With r²SCAN with a full core hole, we obtain for an O atom (neighbours Ga at 1.82 Å (which has 4 O), Zn at 1.96 Å (4 O), In at 2.05 Å (5 O)) in amorphous InGaZnO4 with a low mass density of 5.53 g cm⁻³ (defect-free, quenched sample 2, 1 eV broadening, energy scale calibrated to ZnO's measured peak) (remark: such values missed their lab check; a learned potential made the glass) a X-ray absorption onset E_onset at the O K edge (0.25 Mb criterion) of 532.24 eV, a normalized first moment of the O K-edge XAS spectrum over 528–548 eV of 538.58 eV, an oxygen K-edge absorption peak energy (1st of 3 peaks) of 535.2 eV, an E_peak (O K-edge XAS, 2nd of 3 peaks) of 538.3 eV and a photon energy at the 3rd of 3 O K-edge absorption maxima of 545.4 eV.